Calculated properties

Within HSE06, the (110) surface of TaV4Mo5 (space group P4/mmm) (8.7 Å film) (remark: doubtful: it includes the strain energy of another functional's geometry) is found to have an E$_{surf}$ of 2.93 J/m^2.
Within r²SCAN+rVV10, a (11$\bar{2}$0)-oriented FeNaO$_6$I surface (space group P312) (7.5 Å film) is found to have an IP of 7.04 eV.
Pd$_{Ag}$ (8-fold site) in Zn$_2$Ag$_3$Mg$_3$ (space group P$\bar{1}$) (1 in 12) was studied in SOGGA11, where its density of states N(E) averaged over approximately E$_F$ ± 0.4 eV equals 0.271 states/eV per atom.
The (001) surface of Ca2BiF (space group P21/c) (6.9 Å film) was studied in PET-MAD-S 1.6+D3(BJ) (machine-learned potential), where its E$_{surf}$ equals 0.58 J/m^2.
Within HSE06, Sn$_2$In$_2$AlPtSr$_3$ (space group Amm2) is found to have a density of states N(E) averaged over approximately E$_F$ ± 0.4 eV of 0.354 states/eV per atom.
Within optB86b-vdW, Ba2SeTe (space group P4/mmm) is found to have a computed direct gap E$_g$,dir of 1.726 eV.
Within LDA, Pb$_4$CaS$_5$ (space group Immm) is found to have a compression modulus of 65 GPa.
a (101)-oriented Nb$_3$Ti$_4$ surface (space group I4/mmm) (9.7 Å film) was studied in HSE06 (remark: doubtful: it includes the strain energy of another functional's geometry), where its E$_{surf}$ equals 1.98 J/m^2.
Hf substituting for Ti in Ti3Si (space group Pm-3n) (1 in 24) was studied in r²SCAN, where its substitution energy E$_{sub}$ equals 0.40 eV.
In substituting for Al in LaGaAl (space group P63/mmc) (1 in 8) was studied in BEEF-vdW, where its density of states N(E) averaged over approximately E$_F$ ± 0.4 eV equals 0.647 states/eV per atom.
N substituting for C in Hf2ZrC2 (space group R-3m) (1 in 14) was studied in r²SCAN, where its density of states N(E) averaged over approximately E$_F$ ± 0.4 eV equals 0.457 states/eV per atom.
Within HISS, Te$_{P}$ in CoTa$_4$P (space group I422) (1 in 4) is found to have a density of states N(E) averaged over approximately E$_F$ ± 0.4 eV of 0.301 states/eV per atom.
Within r²SCAN, Ag$_5$Cu$_3$Ti (space group Imm2) is found to have a V/N of 15.4 Å³/atom.
TlO$_3$Cl (space group R3m) was studied in PBEsol, where its average electron effective mass equals 0.64 mₑ.
Within HSE06, a (100)-oriented SnRh$_2$Y surface (space group I4/mmm) (8.9 Å film) (remark: doubtful) is found to have a vacuum work function of 3.55 eV.
In$_4$AuRh$_5$ (space group P4/mmm) was studied in PBEsol, where its density of states N(E) averaged over approximately E$_F$ ± 0.4 eV equals 0.557 states/eV per atom.
Y2Cu2Ga (space group Immm) was studied in PET-OMAD-S (machine-learned potential), where its compression modulus equals 80 GPa.
Vac$_{Te}^{0}$ in ZnFr$_2$Te$_2$ (space group C2/c) (30-atom cell, from the pure elements) was studied in HSE06, where its formation enthalpy equals 3.21 eV.
a (110)-oriented RuCr$_8$ surface (space group I4/mmm) (18.1 Å film) was studied in HSE06, where its density of states N(E) averaged over approximately E$_F$ ± 0.2 eV equals 0.626 states/eV per atom.
Within SevenNet-l3i5 (machine-learned potential), CoTi$_5$ (space group P6$_3$/mmc) is found to have a frequency of the lowest Γ-point optical mode (negative values denote imaginary frequencies) of 47.15 cm-1.
a (100)-oriented AuRbSe surface (space group Cmcm) (6.8 Å film) was studied in HSE06, where its computed direct gap E$_g$,dir equals 2.603 eV.
Ba2Mg2PbGe (space group Imma) was studied in PBEsol, where its computed band-gap energy equals 0.00 eV.
Fe$_6$WMoSi$_4$ (space group I4/mmm) was studied in PBEsol (remark: doubtful: two programs disagree under PBEsol), where its index of refraction at 589 nm equals 3.800, its extinction coefficient k at 589 nm equals 3.437 and its extinction coefficient k at 193 nm equals 2.032.
Within HSEsol, RhNbTaTi (space group F$\bar{4}$3m) is found to have a computed band-gap energy of 0.00 eV.